DFT results

Task: estimate the hybrid DFT (HSE06) result for Y3RhO6 (space group R-3).
Answer: calculated smallest valence-to-conduction band separation at the same k-point 3.87 eV and calculated E_g (with SOC) 3.84 eV

Q: What does hybrid DFT (HSE06) give for Pr2(HPO3)3·H2O (space group P2_1/c) (remark: 4f levels left out)?
A: The calculated smallest valence-to-conduction band separation at the same k-point is 7.45 eV.